{"compound": "InCuCs2Br6", "space_group": "I4/mmm", "method": "HSEsol", "net magnetic moment μ [μ_B/atom]": 0.00}